DFT results

Formula & Case & Theory & Remark & Result \\
\hline
amorphous Al2O3 with 7.2 OH groups/nm² & Cl atom (bonded to Si; one of 2 alike) of intact adsorbed SiCl2, coverage 0.90 per nm² & PBEsol ΔSCF on r²SCAN+rVV10 geometries & not checked against measurements; one small patch, and a learned potential made the glass; the surface is metastable, as it has a lower form; at best metastable, as a reacted form is lower; a bond of the surface opens & ΔEB(Cl 2p3/2) relative to Si-bonded Cl in SiCl2 gas -2.28 eV \\
amorphous SiO2 with 4.1 OH groups/nm² & Cl atom (bonded to Al; accepting an H bond from O; one of 2 alike) of intact adsorbed AlMeCl2, coverage 0.69 per nm² & r²SCAN ΔSCF on r²SCAN+rVV10 geometries & not checked against measurements; one small patch, and a learned potential made the glass; the surface is metastable, as it has a lower form & core-level Cl 2p3/2 binding-energy shift (relative to Cl bonded to Al in gaseous AlMeCl2) -1.07 eV; initial-state part of the Cl 2p3/2 shift (relative to Cl bonded to Al in gaseous AlMeCl2) -0.45 eV; final-state (screening) part of the Cl 2p3/2 shift (relative to Cl bonded to Al in gaseous AlMeCl2) -0.62 eV \\
Ru(0001)-p(2×2)-O (θ = 1/4, hcp sites) & Cl atom (bonded to Si, and to Ru of the surface; Cl-Si 2.39 Å, Cl-surface Ru 2.41 Å; one of 2 alike) of intact adsorbed Si2Cl6, coverage 0.99 per nm² & PBEsol ΔSCF on r²SCAN+rVV10 geometries & not checked against measurements; at best metastable, as a reacted form is lower & Cl 2p3/2 binding energy plus the adsorbate-free surface's work function minus the 2p3/2 binding energy of Cl bonded to Si in gaseous Si2Cl6 -2.76 eV \\
clean (100) surface of silicon with p(2×2) ordering of buckled dimers & Cl atom (in CH3Cl2Si; bonded to Si; one of 2 alike) of reacted SiMeCl3 (split into CH3Cl2Si (on Si) and Cl (on Si)), coverage 0.85 per nm² & HSE06 ΔSCF on r²SCAN+rVV10 geometries & not checked against measurements; other products may be lower & core-level Cl 2p3/2 binding-energy shift (relative to Cl bonded to Si in gaseous SiMeCl3) -1.60 eV \\
clean Ir(111) & Cl atom (in Cl3Sn; bonded to Sn, and to Ir of the surface; one of 3 alike) of reacted SnCl4 (split into Cl3Sn (on Ir) and Cl (on Ir)), coverage 0.98 per nm² & r²SCAN ΔSCF on r²SCAN+rVV10 geometries & not checked against measurements; other products may be lower & Cl 2p3/2 binding energy plus the adsorbate-free surface's work function minus the 2p3/2 binding energy of Cl bonded to Sn in gaseous SnCl4 -3.04 eV; initial-state contribution to the Cl 2p3/2 core-level shift relative to Cl bonded to Sn in gas-phase SnCl4, with the work function of the adsorbate-free surface added -0.15 eV; final-state term of ΔBE(Cl 2p3/2) vs. Cl bonded to Sn in gas-phase SnCl4, after adding the work function Φ of the adsorbate-free surface -2.89 eV \\
p(2×1)-O/Mo(110) (0.5 ML, threefold hollow) & Cl atom (in Cl3Hf; bonded to Hf, and to 2 Mo of the surface) of reacted HfCl4 (split into Cl3Hf (on Mo and O) and Cl (on Mo)), coverage 0.89 per nm² & PBEsol ΔSCF on r²SCAN+rVV10 geometries & not checked against measurements; other products may be lower & Cl 2p3/2 binding energy plus the adsorbate-free surface's work function minus the 2p3/2 binding energy of Cl bonded to Hf in gaseous HfCl4 -1.94 eV \\
amorphous HfO2 with 6.7 OH groups/nm² & Cl atom (no bond to the surface; accepting 4 H bonds from O) of reacted Si2Cl6 (split into Cl5Si2 (on O) and Cl (with no bond to the surface)), coverage 0.84 per nm² & r²SCAN ΔSCF on r²SCAN+rVV10 geometries & not checked against measurements; one small patch, and a learned potential made the glass; other products may be lower & ΔEB(Cl 2p3/2) relative to Si-bonded Cl in Si2Cl6 gas -4.47 eV; initial-state Cl 2p3/2 chemical shift referenced to Si-bonded Cl in the free Si2Cl6 molecule -3.32 eV; final-state contribution to the Cl 2p3/2 core-level shift relative to Cl bonded to Si in gas-phase Si2Cl6 -1.15 eV \\
pristine surface of amorphous InGaZnO4 & Cl atom (bonded to Hf, and to Ga of the surface) of intact adsorbed HfCl4, coverage 0.86 per nm² & HSE06 ΔSCF on r²SCAN+rVV10 geometries & not checked against measurements; one small patch, and a learned potential made the glass & ΔEB(Cl 2p3/2) relative to Hf-bonded Cl in HfCl4 gas -1.36 eV \\
bare NiSi(010), in the setting Pnma, whose b is the shortest axis & Cl atom (bonded to Sn, and to Si of the surface; one of 2 alike) of intact adsorbed SnCl4, coverage 0.89 per nm² & r²SCAN ΔSCF on r²SCAN+rVV10 geometries & not checked against measurements; the thin slab distorts; the surface is metastable, as it has a lower form; partly dissociated, with a bond stretched by over 18%; at best metastable, as a reacted form is lower & Cl 2p3/2 binding energy plus the adsorbate-free surface's work function minus the 2p3/2 binding energy of Cl bonded to Sn in gaseous SnCl4 -2.51 eV; initial-state contribution to the Cl 2p3/2 core-level shift relative to Cl bonded to Sn in gas-phase SnCl4, with the work function of the adsorbate-free surface added 0.01 eV; final-state term of ΔBE(Cl 2p3/2) vs. Cl bonded to Sn in gas-phase SnCl4, after adding the work function Φ of the adsorbate-free surface -2.52 eV \\